Computed values

formula	space group	method	result
Ba2GdFeO6	Fm-3m, no. 225	r2SCAN+U	main component V_zz of the EFG tensor at Ba -0.02 ×10²¹ V/m²; (V_xx − V_yy)/V_zz at the Ba site 0.00; magnitude of e²qQ/h at the Ba site 0.115 MHz; highest-frequency Ba NQR line 0.057 MHz; main component V_zz of the EFG tensor at Gd 0.32 ×10²¹ V/m²; (V_xx − V_yy)/V_zz at the Gd site 0.00
LaPdAl4	Pmma	r²SCAN	main component V_zz of the EFG tensor at La 6.99 ×10²¹ V/m²; (V_xx − V_yy)/V_zz at the La site 0.24; magnitude of e²qQ/h at the La site 34.8 MHz; highest-frequency La NQR line 7.41 MHz; main component V_zz of the EFG tensor at Pd 2.58 ×10²¹ V/m²; (V_xx − V_yy)/V_zz at the Pd site 0.82